Calculated properties

compound, symmetry, system, theory, remark, result
hexagonal perovskite Ba5Nb4O15, -, "point defect Sn_Nb (6-fold site), 1 in 4", optB88-vdW, "doubtful: the moment doesn't fit the electron count, so bands are partly filled on this k-mesh", total spin moment m_s of the cell 0.565 μB; largest single-site spin moment (m_max) 0.117 μB
monoclinic Mn2TiSe4(0 1 0) surface, Cm, 3.5 Å film, HSE06, -, calculated energy band gap 2.1 eV
monoclinic CaIrB(1 1 0) surface, C2/m, 10.9 Å film, HSE06, -, density of states within about 0.2 eV of the Fermi energy 0.215 states/eV per atom
cubic TiVWMn(1 1 0) surface, F-43m, 10.6 Å film, HSE06, doubtful: it includes the strain energy of another functional's geometry, surface energy σ 2.9 J/m2